Computed values

formula  case  functional  enthalpy relative to the wurtzite structure [meV/atom]
zinc-blende aluminum nitride  under an applied pressure of 3 GPa  MEAM (force field)  29.17